Simulation summary

gaseous YCl2(NEt2), name: dichloro(diethylamido)yttrium by r2SCAN-D4//ωB97X-D3(BJ) (remark: not checked against measurements) => vertical ionization potential 7.84 eV, ionization energy (adiabatic) 7.37 eV, EA_vert 0.31 eV, electron affinity (adiabatic, anion rearranged) 1.07 eV, vertical detachment energy of the rearranged anion 1.24 eV
the gas-phase ligand exchange MoO2Cl2 + GeH4 → MoH(O)2Cl + GeH3Cl by ωB97M-V//ωB97X-D3(BJ) => Eckart tunneling correction factor for the highest transition state at 100 °C 1.1, Eckart tunneling correction factor for the highest transition state at 200 °C 1, Eckart tunneling correction factor for the highest transition state at 300 °C 1, Eckart tunneling correction factor for the highest transition state at 400 °C 1